Computed values

Ag2AlBO4 (I-4)
functional: r2SCAN meta-GGA
mean atomic volume: 10.9 A^3/atom

Ag2ZnSnS4 (C2221)
functional: r2SCAN meta-GGA
mean atomic volume: 24.1 A^3/atom